Computed values

substrate-free HfO2 film with a thickness of 8 cation layers, cut parallel to the (101) plane of the polar Pca21 crystal, bulk polarization along c, 1×2 supercell, F⁻ bound to the positive termination and F in place of O on the negative one, 1 of each per 73 Å² cell by LDA on r2SCAN+rVV10 geometries (remark: not checked against measurements; includes the effect of the field from its faces' net charge; the bare film is only metastable) => energy change ΔE on adding charges to the faces of the bare film by uptake of HF and loss of H2O (per pair, negative when favoured) -4.714 eV
substrate-free ZrO2 film with a thickness of 6 cation layers, cut parallel to the (001) plane of the polar Pca21 crystal, Ps along c, 1 × (OH⁻ on the + face, H⁺ on the − face) adsorbed per cell of area 27 Å² by PBEsol on r2SCAN+rVV10 geometries (remark: not checked against measurements; rough, as the bare film leaves this phase) => total-energy change per pair of compensating surface charges, relative to the bare film, with H2O consumed (negative if favored) -0.746 eV
substrate-free Hf0.5Zr0.5O2 film 6 cation layers thick, cut parallel to the (110) plane of the tetragonal P42/nmc crystal, 3.6 x 3.6 x 5.2 Å reference cell for hkl, interleaved Hf and Zr planes, top and bottom surfaces each with 1 HF adsorbed per 26 Å² cell by LDA on r2SCAN+rVV10 geometries (remark: not checked against measurements; the bare film is only metastable; it may have no barrier to the lower form; only metastable) => [E(slab + n HF) − E(bare slab) − n E(HF)]/n -2.726 eV